Simulation summary

Calculations on Ga5Al2As3Sb4 (space group R3m) with PET-OMat-S (machine-learned potential) yield an arithmetic mean of the Voigt and Reuss shear moduli of 30.12 GPa, an isotropic Young's modulus in the Voigt–Reuss–Hill (VRH) scheme of 75.09 GPa, a C11 of 92.43 GPa, a C12 of 29.03 GPa, a C13 of 24.05 GPa and a C33 of 105.4 GPa.